Simulation summary

tetragonal Ti₂MnIr₂NiAl₂ [P4̄m2], Ru substituting for Ir (site 1 of 2), 1/8 substitution / optB88-vdW (remark: doubtful: it includes the strain energy of another functional's geometry) / ΔE_sub: 0.73 eV
antiperovskite La₃AlN [Pm3̄m], Ga substituting for Al, 1/8 substitution / DFT (PBEsol) / ΔE_sub: -0.35 eV
A15 V3Pt [Pm-3n], Cu substituting for Pt, 1 in 8 / DFT-LDA (remark: doubtful: it includes the strain energy of another functional's geometry) / ΔE_sub: 1.91 eV
TaW3S2Se6 [P3m1], Bi substituting for S (site 2 of 2), 1 in 6 / rMS-RPBEl (remark: doubtful: it includes the strain energy of another functional's geometry) / ΔE_sub: 2.45 eV